We ran harmonic transition-state theory on optB88-vdW//rev-vdW-DF2 on splitting of chemisorbed CH$_2$C into adsorbed CHC and a hydrogen adatom on Al-terminated RuAl(100) (remark: the same calculation in rev-vdW-DF2 missed its lab check on barriers) and found that its log₁₀ of the forward rate constant k$_f$ (s⁻¹) at 200 °C is 6.3, its log₁₀ of the forward rate constant k$_f$ (s⁻¹) at 300 °C is 7.4, its log₁₀ of the forward rate constant k$_f$ (s⁻¹) at 400 °C is 8.2 and its base-10 logarithm of the per-site reverse rate constant in s⁻¹ at 300 °C and unit coverages is 6.9.